First-principles data

Within r2SCAN, P on Si's site next to interstitial H in α-quartz SiO2 (P3221) (net spin 0 μB at charge 0 and 1 μB at charge -1) (remark: one charge is never the lowest (negative U); such energies were too low in their lab check) is found to have a vertical defect-to-conduction-band transition energy, initial charge -1 of 2.58 eV and a photon energy of vertical emission on hole capture at charge -1, if radiative of 4.03 eV.
wurtzite AlN containing 8.33 at.% yttrium relative to total cations (uniform switching path through layered-hexagonal, (0001) film, ε_biax = +1%, one quasirandom Al₄₄Y₄N₄₈ cell) was studied in r2SCAN, where its Ps = ΔP/2 along the c axis equals 121.8 μC/cm².
Within LC-ωPBE-D3(BJ)/SMD//B3LYP-D4, the aqueous oxidation of the Ga-As bond of Ga(OH)2(H2O)-AsH2 (a cluster model of GaAs) by H2O2 (3 further explicit waters, etchant at 1 mol/L, an alternative to the lowest path found, one-step oxidation) (remark: this method missed its lab check; the metal has fewer neighbors than in many solids, so may react far more easily than its film; the metal may hold too few waters; ωB97M-V's barriers on metals are below measured ones) is found to have a largest free energy barrier at 25 °C measured from the reactants or any preceding minimum of 145.4 kJ/mol.
Within PBEsol ΔSCF on r2SCAN+rVV10 geometries, an F atom (bonded to 2 Ga of the surface) of reacted SiF4 (split into F3Si (on Ga and O) and F (on Ga)) on bare β-Ga₂O₃ (010) surface (0.73 nm⁻² coverage) (remark: not checked against measurements; the surface is metastable, as it has a lower form; other products may be lower) is found to have a chemical shift ΔEb of the fluorine 1s binding energy relative to fluorine bonded to silicon in SiF₄ vapour of -3.15 eV.